[rev-vdW-DF2] α-cristobalite SiO2(101) with 4.9 single silanols per nm², band of the Si-O stretch of OH bonded to Si (mixed with the bend of OH bonded to Si; motion of the slab's own bonds; the lower in wavenumber of 2 such; 2 modes per cell) at the reacting site after the step O-Hf(C5H5)(OH)2* + H2O → O-Hf(OH)3* + CpH (earlier: HfCp(NMe2)3 binds at O-H and loses NMe2 as HNMe2, then H2O replaces the grafted group's NMe2 with OH, releasing HNMe2 (twice)), 1.6 nm² cell (remark: such values missed their lab check in r2SCAN+rVV10; the product may have lower forms): intensity-weighted band centre (harmonic) = 882 cm^-1